When LaWN2 [C2/m] is calculated with DFT-LDA, the average DOS within approximately ±0.4 eV of the Fermi level is 0.336 states/eV per atom.
We ran GGA-PBEsol on Co1 Ge2 Sr1 [R-3m] and found that its net magnetization is 0.09 μB/atom.
We ran DFT-LDA on P substituting for O (site 2 of 4) in CaTe3O8 [C2/c] (1 in 16) (remark: doubtful: it includes the strain energy of another functional's geometry) and found that its ΔE_sub is 4.62 eV.
When neutral Te_{Si} in Mn3 Si2 Te6 [P-31c] (44-atom cell) is calculated with HSE (remark: not the ground state), the calculated HOMO-LUMO energy gap ΔEHL is 0.000 eV, the total magnetic moment per cell is 60 μ_B and the largest on-site spin moment is 4.694 μ_B.
When the (010) surface plane of Mg2 Si1 [Pnma] (4.2 Å film) is calculated with r²SCAN, the mean NN distance is 2.598 Å, the z_max − z_min of the slab's atomic positions is 2.276 Å and the minimum atomic pair distance r_min is 2.588 Å.
We ran GGA-PBEsol on half-Heusler DyPtSb and found that its calculated band gap is 0.00 eV.
We ran GGA-PBEsol on the (110) surface plane of Ga1 Ni1 Pd1 Ti1 [F-43m] (6.4 Å film) and found that its average DOS within approximately ±0.2 eV of the Fermi level is 0.658 states/eV per atom.
We ran vdW-DF-cx on neutral V_{Se} (next to 4 Ni) in Ga1 Ni5 Se8 [I-4m2] (28-atom cell, from the pure elements) (remark: doubtful: it includes the strain energy of another functional's geometry) and found that its defect formation energy is 2.07 eV.
When the (100) surface plane of Bi1 Sc1 Se3 [P2_1/m] (13.0 Å film) is calculated with BEEF-vdW, the electron affinity (EA) is 5.43 eV.
We ran GLLB-SC on Sr3STeSe [P2/m] and found that its direction-averaged hole mass mh (harmonic mean) is 0.554 m₀.
When neutral V_{O} (next to 1 Fe) in Ba3 Fe1 O4 [R-3c] (32-atom cell, from the pure elements) is calculated with GGA-PBEsol, the defect formation energy is 4.81 eV.
We ran PET-OMAD-S (machine-learned potential) on Ag1 In1 Sr1 [P-62m] and found that its Hill-averaged shear modulus GH is 17.29 GPa, its aggregate Young's modulus Y (VRH) is 45.75 GPa, its c11 is 64.05 GPa, its c12 is 27.05 GPa, its c13 is 38.64 GPa and its c33 is 50.89 GPa.
When Sc_{Co} in beta-Co (1 in 27) is calculated with GAM (remark: doubtful), the total magnetic moment per cell is 45.06 μ_B.
We ran BEEF-vdW on the (001) surface plane of Fe1 Ge1 Hf1 [I4/mmm] (6.6 Å film) (remark: doubtful: it includes the strain energy of another functional's geometry) and found that its surface energy is 1.77 J m-2.
We ran r²SCAN+rVV10 on I_{Te} in Ag2 S3 Sn1 Te1 Zn1 [P1] (1 in 5) (remark: doubtful: the moment doesn't fit the electron count, so bands are partly filled on this k-mesh) and found that its total magnetic moment per cell is 0.750 μ_B and its largest on-site spin moment is 0.140 μ_B.
When Ag1 As2 La2 O1 [C2/m] is calculated with GGA-PBEsol, the V/N is 21.6 Å^3/atom.
We ran r²SCAN+D3(BJ) on Cl_{S} (site 2 of 5) in Nb2 S5 Te3 W2 [Cm] (1 in 10) and found that its lattice parameter a is 26.39 Å, its b-axis lattice constant is 3.372 Å, its cell length c is 5.791 Å, its average distance from the dopant site to its 3 nearest neighbors is 2.459 Å and its per-atom volume change ΔV/V0 is -1.248 %.
When Mo6 Nb3 Si4 V3 [P1] is calculated with PET-MAD-S 1.6 (machine-learned potential), the V/N is 14.6 Å^3/atom.
We ran DFT-LDA on the (10-11) surface of Ir3Co2 [R-3m] (9.2 Å film) and found that its E_vac − EF is 5.08 eV.
When W substituting for Si in Si2N2O [Cmc21] (1 in 24) is calculated with r²SCANh, the calculated largest spacing between adjacent energy levels near the Fermi level is 2.647 eV, the calculated HOMO-LUMO energy gap ΔEHL is 2.647 eV, the total magnetic moment per cell is 2 μ_B and the largest on-site spin moment is 0.893 μ_B.
We ran r²SCAN on the (11-20) surface plane of Ni6 Pt1 [R-3m] (3.8 Å film) and found that its net magnetization is 0.76 μB/atom.
When a (010) film of TaMoSi (about 12 Å thick ({100} on the underlying tetragonal axes), with Nb for the outermost Ta) is calculated with GGA-PBEsol, the calculated band gap is 0.00 eV.
We ran r²SCAN on neutral V_{Ga} (site 4 of 4) in Ga4 In2 P5 Sb1 [Cm] (36-atom cell) (remark: doubtful: the moment doesn't fit the electron count, so bands are partly filled on this k-mesh) and found that its total magnetic moment per cell is 0.768 μ_B and its largest on-site spin moment is 0.109 μ_B.
We ran SCAN+rVV10 on Ca2LaIr [Pnma] (remark: doubtful: it includes the strain energy of another functional's geometry) and found that its ΔHf is -0.44 eV atom⁻¹.
When the (11-20) surface of BaPtZnIn [R3m] (6.7 Å film) is calculated with vdW-DF3-opt2 (remark: doubtful: it includes the strain energy of another functional's geometry), the surface energy is 0.77 J m-2.
When C1 S5 Y5 [C2/m] is calculated with SevenNet-0 (machine-learned potential), the Hill-averaged shear modulus GH is 39.24 GPa, the aggregate Young's modulus Y (VRH) is 100.4 GPa, the Poisson's ratio νH in the Hill approximation is 0.279, the longitudinal sound speed in the polycrystalline material is 5.528 km s⁻¹, the speed of sound (shear waves, polycrystal) is 3.060 km s⁻¹ and the θD from elastic constants is 361.0 K.
We ran PET-OMat-S (machine-learned potential) on Hf2 Ni3 [Cmce] and found that its ΔHf is -0.44 eV atom⁻¹.
When the (0001) surface plane of Au2 Cu1 Zn4 [R-3m] (13.6 Å film) is calculated with r²SCAN, the mean NN distance is 2.543 Å, the z_max − z_min of the slab's atomic positions is 11.53 Å and the minimum atomic pair distance r_min is 2.499 Å.
We ran PET-MAD-S 1.6 (machine-learned potential) on Sn1 Ti1 V2 [P4_2/mmc] (remark: doubtful: the cell is unstable against strain in DFT) and found that its bulk modulus is 139 GPa.
We ran GGA-PBEsol on a neutral N vacancy (site 6 of 7) in YSc5InN7 [Cm] (28-atom cell, from the pure elements) and found that its defect formation energy is 2.04 eV.
We ran MS-PBEl on Bi1 Br4 Te2 [P-1] and found that its calculated largest spacing between adjacent energy levels near the Fermi level is 1.085 eV and its calculated HOMO-LUMO energy gap ΔEHL is 1.085 eV.
When Cu1 Ge1 Ti1 [Pnma] is calculated with HSE, the average DOS within approximately ±0.4 eV of the Fermi level is 0.437 states/eV per atom.